PET-OMat-S (machine-learned potential) gives In2AlN2Sb [P3m1] a lowest optical phonon at the zone centre (negative if imaginary) of 28.71 cm⁻¹.
SevenNet-0+D3(BJ) (machine-learned potential) gives BaSi$_{2}$O$_{5}$ [C2/m, No. 12] a lowest optical phonon at the zone centre (negative if imaginary) of 57.94 cm⁻¹.
SevenNet-0 (machine-learned potential) gives Li3LaPSb [P3m1] a lowest optical phonon at the zone centre (negative if imaginary) of 80.47 cm⁻¹.
DFT (PBEsol) predicts that a sheet of ZrTiTe4 (-1.2% biaxial strain in its plane) (remark: doubtful) has a lowest optical phonon at the zone centre (negative if imaginary) of -25.43 cm⁻¹.
PET-OMAD-S (machine-learned potential) predicts that Al3AsSb2 [Imm2] has a lowest optical phonon at the zone centre (negative if imaginary) of 64.08 cm⁻¹.
MACE-MPA-0 (machine-learned potential) predicts that Nb$_{2}$YLaO$_{8}$ [C2, No. 5] has a lowest optical phonon at the zone centre (negative if imaginary) of 111.2 cm⁻¹.
SevenNet-l3i5 (machine-learned potential) gives ScBN2 [C2/m] a lowest optical phonon at the zone centre (negative if imaginary) of -393.5 cm⁻¹.
DFT (PBEsol) predicts that SnSiO4 [I-4m2] has a lowest optical phonon at the zone centre (negative if imaginary) of 148.9 cm⁻¹, a mean electronic relative permittivity of 3.720, a long-wavelength refractive index (mean over directions) of 1.929 and a birefringence (extraordinary less ordinary index) of 0.025.
PET-MAD-S 1.6 (machine-learned potential) gives Li2GaAlTe4 [I-4] a lowest optical phonon at the zone centre (negative if imaginary) of 49.36 cm⁻¹.
PET-OMat-S (machine-learned potential) gives AlN ((11$\bar{2}$0) plane strained biaxially by +0.8%) a lowest optical phonon at the zone centre (negative if imaginary) of 232.2 cm⁻¹.
DFT (PBEsol) gives Ni2Zn2SbAs [P4mm] (-1.5% uniaxial strain along [001]) a lowest optical phonon at the zone centre (negative if imaginary) of 90.62 cm⁻¹.
DFT (PBEsol) gives CdSrLi$_{2}$Sb$_{2}$ [Pmc2$_{1}$, No. 26] a lowest optical phonon at the zone centre (negative if imaginary) of 33.07 cm⁻¹.